First-principles data

Compound  Space group  Case  Method  Remark  Result
zinc-blende GaSb  -  substitutional F on the Sb site (F(Sb)), uncharged defect, fluorine relaxed away from the ideal site, effectively an interstitial with an adjacent vacancy  PBEsol (partly with r2SCAN force constants) + T-matrix  not checked against measurements; from a small supercell, whose images affect the defect strongly; the host's gap nearly or wholly closes in this functional; sensitive to a small gap between the defect's levels  phonon frequency at the scattering resonance 2.5 THz
gaseous BH2(NHtBu)  -  name: (tert-butylamino)borane  r2SCAN-D4//ωB97X-D3(BJ)  not checked against measurements  adiabatic ionisation energy 9.01 eV
ZrO2  P42/nmc  Ni on Zr's site  DD-RSH-CAM  this method missed its lab check on levels  PL band width W(300 K) for electron capture by the -1 state 0.80 eV
electron-induced heterolysis PH2(SH) → PH2⁺ + SH⁻ in the gas phase  -  -  B2GP-PLYP-D3(BJ)//ωB97X-D3(BJ)  not checked against measurements  thermochemical threshold Eth(0 K) 10.32 eV
the gas-phase reaction [Ga(SH)3]2 → 2 Ga(SH)3  -  -  a collision-limit estimate on ωB97M(2)//PBE0-D3(BJ)  not checked against measurements  log10 of the upper-bound first-order rate constant (s⁻¹) in the high-pressure limit at 200 °C 8.5; log10 of the upper-bound first-order rate constant (s⁻¹) in the high-pressure limit at 300 °C 10.3; log10 of the upper-bound first-order rate constant (s⁻¹) in the high-pressure limit at 400 °C 11.6
clean TiN(100) surface  -  Ta atom (bonded to 5 Cl, and to N of the surface) of intact adsorbed TaCl5, surface coverage 0.86 nm⁻²  r2SCAN ΔSCF on r2SCAN+rVV10 geometries  its lab check passed, but had no case like this; its calibration, in a metal, may not carry over; less sure for a transition metal in a compound  Fermi-referenced Ta 4f7/2 XPS binding energy calibrated to a single measured peak 24.24 eV
Rh  Fm-3m, No. 225  under (001)[100] shear, all other stress components relaxed  DFT (r2SCAN)  -  ε⊥ (normal to the slip plane) at shear strain γ = 1.4% 0.0 %; ε⊥ (normal to the slip plane) at shear strain γ = 3.5% 0.2 %; ε⊥ (normal to the slip plane) at shear strain γ = 7% 0.8 %; ε⊥ (normal to the slip plane) at shear strain γ = 10.5% 1.7 %; ε⊥ (normal to the slip plane) at shear strain γ = 12.2% 2.4 %; ε⊥ (normal to the slip plane) at shear strain γ = 14% 3.1 %
a-InGaZnO4 cooled at a rate of 270 × 10¹² K/s  -  O atom (neighbours Zn at 1.96 Å (which has 4 O), Zn at 1.99 Å (5 O), In at 2.08 Å (4 O), Zn at 2.16 Å (4 O); 3.14 Å from the defect) at an O vacancy holding one H (charge +1; as H on metal; the missing O was bonded to 2 In and 1 Ga; nearest metals Ga at 1.5 Å, In at 2.2 Å, In at 2.7 Å, Ga at 3.5 Å and Ga at 3.6 Å)  r2SCAN ΔSCF  not checked against measurements; a learned potential made the glass; without the cell's charged background, about 0.2 eV higher per unit of positive charge  O 1s XPS binding energy shift vs. the mean over O atoms in the defect-free film -0.23 eV